{"compound": "Al2SbAs", "space_group": "P-4m2", "system": "Na on Al's site, an ordered alloy", "method": "r²SCAN+rVV10", "remark": "this charge state isn't settled", "closest sodium–arsenic distance, charge state +1 [Å]": 2.66, "off-centre displacement of the Na atom at charge +1 [Å]": 1.04}